DFT results

When an O atom (bonded to 3 Ga; 3.42 Å from the defect) at interstitial H (charge +1; as a hydroxyl; nearest metals Ga at 2.4 Å, Ga at 2.7 Å, Ga at 3.1 Å, Ga at 3.3 Å and Ga at 3.3 Å) in amorphous Ga2O3 is calculated with HSE06 on r²SCAN geometries (remark: such values missed their lab check; a learned potential made the glass), the quadrupole coupling C_Q of ¹⁷O is 5.39 MHz. We ran LAK on r²SCAN geometries on an O atom (bonded to 1 In and 2 Ga; 3.68 Å from the defect) at an O vacancy with one H 2.1 Å away (charge -1; as H on metal; the missing O was bonded to 1 Ga and 3 Zn; the metals nearest to the vacant site are Ga at 1.7 Å, Zn at 1.8 Å, Zn at 2.0 Å, Zn at 2.6 Å and Zn at 2.7 Å) in amorphous InGaZnO₄ quenched at 270 K/ps (remark: such values missed their lab check; a learned potential made the glass; it may ionize in a larger cell; metals trap two of the electrons, and in HSE06 such forms are almost never as stable as charge +1; includes a lasting rearrangement of the glass) and found that its quadrupole coupling C_Q of ¹⁷O is 4.15 MHz. We ran HSE06 on r²SCAN geometries on an O atom (bonded to 3 In and 2 Zn; 3.30 Å from the defect) at an O vacancy holding two H (charge +2; as one H on metal and a hydroxyl; the missing O was bonded to 3 In; nearest metals In at 1.9 Å, In at 2.3 Å, In at 2.7 Å, Zn at 3.3 Å and Zn at 3.4 Å) in amorphous In-Zn oxide (In:Zn = 1:1) (remark: such values missed their lab check; a learned potential made the glass; includes a lasting rearrangement of the glass; the sign means little, as η is near 1) and found that its quadrupole coupling C_Q of ¹⁷O is 0.87 MHz. When an O atom (bonded to 1 Ga and 2 Zn at 1.79 to 1.93 Å) in amorphous Ga-Zn oxide (Ga:Zn = 1:5) (defect-free, quenched sample 5) is calculated with r²SCAN with semicore states (remark: such values missed their lab check; a learned potential made the glass; the sign means little, as η is near 1), the quadrupole coupling C_Q of ¹⁷O is 3.76 MHz. We ran LAK on r²SCAN geometries on an O atom (bonded to 1 In and 3 Zn; 3.83 Å from the defect) at interstitial H (charge +1; as a hydroxyl; nearest metals Zn at 2.4 Å, Zn at 2.4 Å, Zn at 2.5 Å, Zn at 2.6 Å and Zn at 2.7 Å) in amorphous In-Zn oxide (In:Zn = 1:5) (remark: such values missed their lab check; a learned potential made the glass; includes a lasting rearrangement of the glass; the sign means little, as η is near 1) and found that its quadrupole coupling C_Q of ¹⁷O is -2.72 MHz. We ran r2SCAN meta-GGA on an O atom (bonded to 1 In, 2 Ga and 1 Zn; 3.55 Å from the defect) at interstitial H (charge +1; as a hydroxyl; nearest metals Ga at 2.3 Å, Zn at 2.5 Å, In at 2.6 Å, Ga at 3.0 Å and In at 3.2 Å) in amorphous mixed oxide of indium, gallium and zinc in the atomic proportions 2:3:1 (remark: such values missed their lab check; a learned potential made the glass) and found that its quadrupole coupling C_Q of ¹⁷O is 3.77 MHz and its field-gradient asymmetry η is 0.38. We ran LAK on r²SCAN geometries on an O atom (bonded to 2 In and 2 Ga; to 1 In and 2 Ga without the defect; 2.36 Å from the defect) at an O vacancy holding one H (charge -1; as H on metal; the missing O was bonded to 3 In and 1 Ga; nearest metals In at 1.9 Å, Ga at 2.1 Å, In at 2.1 Å, In at 2.6 Å and In at 3.3 Å) in a-In-Ga-O (cation ratio In:Ga = 2:1) (remark: such values missed their lab check; a learned potential made the glass; the structure isn't a minimum in HSE06; it may ionize in a larger cell; metals trap two of the electrons, and in HSE06 such forms are almost never as stable as charge +1) and found that its quadrupole coupling C_Q of ¹⁷O is 2.01 MHz. When an O atom (bonded to 4 In; 2.25 Å from the defect) at an O vacancy (charge 0; the missing O was bonded to 3 In; nearest metals In at 1.6 Å, In at 1.7 Å, In at 2.0 Å and In at 3.8 Å) in a-In-Zn-O (cation ratio In:Zn = 5:1) is calculated with r2SCAN meta-GGA (remark: such values missed their lab check; a learned potential made the glass), the quadrupole coupling C_Q of ¹⁷O is -2.00 MHz and the field-gradient asymmetry η is 0.41. When an O atom (bonded to 2 In and 1 Ga; 3.00 Å from the defect) at an O vacancy (charge 0; the missing O was bonded to 3 In and 1 Zn; nearest metals In at 1.9 Å, In at 2.2 Å, Zn at 2.5 Å, In at 2.6 Å and Ga at 3.2 Å) in amorphous mixed oxide of indium, gallium and zinc in the atomic proportions 4:1:1 is calculated with LAK on r²SCAN geometries (remark: such values missed their lab check; a learned potential made the glass), the quadrupole coupling C_Q of ¹⁷O is 4.93 MHz. We ran r²SCAN with semicore states on an O atom (bonded to 4 In at 2.09 to 2.26 Å) in amorphous In-Ga oxide (In:Ga = 3:1) (defect-free, quenched sample 8) (remark: such values missed their lab check; a learned potential made the glass) and found that its quadrupole coupling C_Q of ¹⁷O is 2.74 MHz. When an O atom (bonded to 2 Ga and 1 Zn; 2.64 Å from the defect) at interstitial H (charge +1; as a hydroxyl; nearest metals Zn at 2.4 Å, Ga at 2.4 Å, Zn at 2.4 Å, Ga at 2.6 Å and Zn at 3.0 Å) in a-Ga-Zn-O (cation ratio Ga:Zn = 1:1) is calculated with HSE06 on r²SCAN geometries (remark: such values missed their lab check; a learned potential made the glass), the quadrupole coupling C_Q of ¹⁷O is 5.40 MHz. When an O atom (bonded to 3 Ga; 3.32 Å from the defect) at interstitial H (charge -1; as a hydroxyl; nearest metals Ga at 2.2 Å, Zn at 2.5 Å, Ga at 2.5 Å, Ga at 2.7 Å and Ga at 3.1 Å) in a-Ga-Zn-O (cation ratio Ga:Zn = 5:1) is calculated with HSE06 on r²SCAN geometries (remark: such values missed their lab check; a learned potential made the glass; metals trap two of the electrons; includes a lasting rearrangement of the glass), the quadrupole coupling C_Q of ¹⁷O is 5.85 MHz. We ran LAK on r²SCAN geometries on an O atom (bonded to 1 In, 1 Ga and 1 Zn; 2.78 Å from the defect) at an O vacancy (charge +2; the missing O was bonded to 2 Ga and 1 Zn; nearest metals Ga at 2.5 Å, Zn at 2.7 Å, Ga at 2.7 Å, Ga at 2.9 Å and Ga at 3.1 Å) in amorphous mixed oxide of indium, gallium and zinc in the atomic proportions 1:2:1 (remark: such values missed their lab check; a learned potential made the glass) and found that its quadrupole coupling C_Q of ¹⁷O is 4.07 MHz. We ran LAK on r²SCAN geometries on an O atom (bonded to 3 In and 1 Zn; 3.27 Å from the defect) at an O vacancy holding one H (charge -1; as H on metal; the missing O was bonded to 4 In; nearest metals In at 2.0 Å, In at 2.2 Å, In at 2.3 Å, In at 2.6 Å and Zn at 3.5 Å) in a-In-Zn-O (cation ratio In:Zn = 2:1) (remark: such values missed their lab check; a learned potential made the glass; it may ionize in a larger cell; metals trap two of the electrons, and in HSE06 such forms are almost never as stable as charge +1; the sign means little, as η is near 1) and found that its quadrupole coupling C_Q of ¹⁷O is 1.57 MHz. We ran r2SCAN meta-GGA on an O atom (bonded to 3 Ga; 3.09 Å from the defect) at an O vacancy (charge 0; the missing O was bonded to 3 Ga; nearest metals Ga at 1.5 Å, Ga at 1.7 Å, Ga at 1.9 Å, Ga at 3.6 Å and Ga at 3.6 Å) in a-In-Ga-O (cation ratio In:Ga = 1:5) (remark: such values missed their lab check; a learned potential made the glass) and found that its quadrupole coupling C_Q of ¹⁷O is 6.32 MHz and its field-gradient asymmetry η is 0.09. We ran r2SCAN meta-GGA on an O atom (bonded to 3 Ga; 2.76 Å from the defect) at an O vacancy (charge +2; the missing O was bonded to 3 Ga and 1 Zn; nearest metals Ga at 2.4 Å, Ga at 2.4 Å, Ga at 2.5 Å, Zn at 2.7 Å and Zn at 3.0 Å) in amorphous Ga-Zn oxide (Ga:Zn = 2:1) (remark: such values missed their lab check; a learned potential made the glass; includes a lasting rearrangement of the glass) and found that its quadrupole coupling C_Q of ¹⁷O is 5.14 MHz and its field-gradient asymmetry η is 0.51. We ran HSE06 on r²SCAN geometries on an O atom (bonded to 3 In; 3.17 Å from the defect) at interstitial H (charge -1; as a hydroxyl; nearest metals In at 2.6 Å, In at 2.7 Å, In at 2.7 Å, In at 2.9 Å and In at 2.9 Å) in amorphous In2O3 (remark: such values missed their lab check; a learned potential made the glass; metals trap two of the electrons, and in HSE06 such forms are almost never as stable as charge +1; includes a lasting rearrangement of the glass) and found that its quadrupole coupling C_Q of ¹⁷O is 4.49 MHz. We ran r2SCAN meta-GGA on an O atom (bonded to 3 In and 1 Ga; to 2 In and 1 Ga without the defect; 2.49 Å from the defect) at an O vacancy holding one H (charge -1; as H on metal; the missing O was bonded to 3 In and 1 Ga; nearest metals In at 2.0 Å, Ga at 2.1 Å, In at 2.2 Å, In at 2.2 Å and Zn at 3.3 Å) in amorphous mixed oxide of indium, gallium and zinc in the atomic proportions 3:1:2 (remark: such values missed their lab check; a learned potential made the glass; it may ionize in a larger cell; metals trap two of the electrons, and in HSE06 such forms are almost never as stable as charge +1; the sign means little, as η is near 1) and found that its quadrupole coupling C_Q of ¹⁷O is -2.53 MHz and its field-gradient asymmetry η is 0.93. We ran r2SCAN meta-GGA on an O atom (bonded to 3 In and 1 Zn; 3.15 Å from the defect) at an O vacancy holding two H (charge +2; as one H on metal and a hydroxyl; the missing O was bonded to 3 In and 1 Zn; nearest metals In at 2.0 Å, Zn at 2.3 Å, In at 2.4 Å, In at 2.8 Å and Zn at 2.8 Å) in amorphous mixed oxide of indium, gallium and zinc in the atomic proportions 2:1:3 (remark: such values missed their lab check; a learned potential made the glass) and found that its quadrupole coupling C_Q of ¹⁷O is 2.46 MHz and its field-gradient asymmetry η is 0.48. When an O atom (bonded to 3 In; 3.73 Å from the defect) at an O vacancy holding two H (charge +2; as one H on metal and a hydroxyl; the missing O was bonded to 3 In and 1 Ga; nearest metals Ga at 1.8 Å, In at 2.2 Å, In at 2.5 Å, In at 2.8 Å and In at 3.6 Å) in amorphous In-Ga-Zn oxide (In:Ga:Zn = 10:1:1) is calculated with LAK on r²SCAN geometries (remark: such values missed their lab check; a learned potential made the glass; includes a lasting rearrangement of the glass), the quadrupole coupling C_Q of ¹⁷O is 5.32 MHz. We ran HSE06 on r²SCAN geometries on an O atom (bonded to 2 Ga and 1 Zn; 3.31 Å from the defect) at interstitial H (charge -1; as H on metal; nearest metals Zn at 1.6 Å, Zn at 1.7 Å, Zn at 2.8 Å, Zn at 2.8 Å and Ga at 2.9 Å) in amorphous mixed oxide of indium, gallium and zinc in the atomic proportions 1:3:6 (remark: such values missed their lab check; a learned potential made the glass; usually not the lowest form at this charge; includes a lasting rearrangement of the glass; the sign means little, as η is near 1) and found that its quadrupole coupling C_Q of ¹⁷O is 4.65 MHz. We ran HSE06 on r²SCAN geometries on an O atom (bonded to 1 In and 2 Ga; to 2 In and 2 Ga without the defect; 3.76 Å from the defect) at interstitial H (charge -1; as a hydroxyl; nearest metals Ga at 2.5 Å, In at 2.6 Å, In at 2.6 Å, Ga at 2.6 Å and In at 3.1 Å) in amorphous mixed oxide of indium, gallium and zinc in the atomic proportions 3:1:1 (remark: such values missed their lab check; a learned potential made the glass; metals trap two of the electrons, and in HSE06 such forms are almost never as stable as charge +1) and found that its quadrupole coupling C_Q of ¹⁷O is 5.41 MHz. We ran LAK on r²SCAN geometries on an O atom (bonded to 4 Zn at 1.94 to 2.03 Å) in a-Ga-Zn-O (cation ratio Ga:Zn = 1:2) (pristine, quenched model 5) (remark: such values missed their lab check; a learned potential made the glass) and found that its quadrupole coupling C_Q of ¹⁷O is 1.25 MHz. When an O atom (bonded to 2 In and 2 Ga; 4.00 Å from the defect) at interstitial H (charge +1; as a hydroxyl; nearest metals Ga at 2.4 Å, Ga at 2.5 Å, In at 2.5 Å, Ga at 2.6 Å and In at 2.8 Å) in amorphous In-Ga oxide (In:Ga = 1:2) is calculated with r2SCAN meta-GGA (remark: such values missed their lab check; a learned potential made the glass), the quadrupole coupling C_Q of ¹⁷O is -2.52 MHz and the field-gradient asymmetry η is 0.50. We ran r2SCAN meta-GGA on an O atom (bonded to 1 In and 3 Zn; 2.59 Å from the defect) at an O vacancy with one H 3.4 Å away (charge -1; as H on metal; the missing O was bonded to 3 In and 1 Zn; the metals nearest to the vacant site are In at 1.7 Å, Zn at 2.0 Å, Zn at 2.2 Å, Zn at 2.7 Å and Zn at 3.0 Å) in a-In-Zn-O (cation ratio In:Zn = 1:3) (remark: such values missed their lab check; a learned potential made the glass; it may ionize in a larger cell; metals trap two of the electrons, and in HSE06 such forms are almost never as stable as charge +1) and found that its quadrupole coupling C_Q of ¹⁷O is 3.57 MHz and its field-gradient asymmetry η is 0.34. We ran r2SCAN meta-GGA on an O atom (bonded to 2 Ga; 2.61 Å from the defect) at an O vacancy holding one H (charge +1; as H on metal; the missing O was bonded to 2 Ga and 1 Zn; nearest metals Ga at 1.7 Å, Ga at 2.2 Å, Zn at 2.7 Å, Ga at 2.9 Å and Ga at 3.5 Å) in amorphous mixed oxide of indium, gallium and zinc in the atomic proportions 1:4:1 (remark: such values missed their lab check; a learned potential made the glass; the sign means little, as η is near 1) and found that its quadrupole coupling C_Q of ¹⁷O is 4.82 MHz and its field-gradient asymmetry η is 0.96. We ran r2SCAN meta-GGA on an O atom (bonded to 1 In and 3 Zn; 2.60 Å from the defect) at an O vacancy holding two H (charge 0; as two H on metals; the missing O was bonded to 1 In and 3 Zn; nearest metals Zn at 1.8 Å, In at 1.8 Å, Zn at 2.2 Å, Zn at 2.7 Å and In at 3.2 Å) in a-In-Zn-O (cation ratio In:Zn = 1:2) (remark: such values missed their lab check; a learned potential made the glass) and found that its quadrupole coupling C_Q of ¹⁷O is 3.47 MHz and its field-gradient asymmetry η is 0.81. When an O atom (bonded to 1 In and 2 Ga; 3.64 Å from the defect) at an O vacancy holding one H (charge +1; as H on metal; the missing O was bonded to 1 In and 2 Ga; nearest metals Ga at 1.6 Å, In at 2.2 Å, Ga at 2.8 Å, In at 3.4 Å and Ga at 3.6 Å) in a-In-Ga-O (cation ratio In:Ga = 1:1) is calculated with LAK on r²SCAN geometries (remark: such values missed their lab check; a learned potential made the glass; includes a lasting rearrangement of the glass), the quadrupole coupling C_Q of ¹⁷O is -5.00 MHz. We ran r2SCAN meta-GGA on an O atom (bonded to 2 In and 1 Ga; 2.57 Å from the defect) at interstitial H (charge -1; as H on metal; nearest metals Zn at 1.7 Å, In at 2.0 Å, Ga at 3.0 Å, In at 3.3 Å and Zn at 3.4 Å) in amorphous In-Ga-Zn oxide (In:Ga:Zn = 3:2:1) (remark: such values missed their lab check; a learned potential made the glass; usually not the lowest form at this charge; includes a lasting rearrangement of the glass) and found that its quadrupole coupling C_Q of ¹⁷O is 5.45 MHz and its field-gradient asymmetry η is 0.41.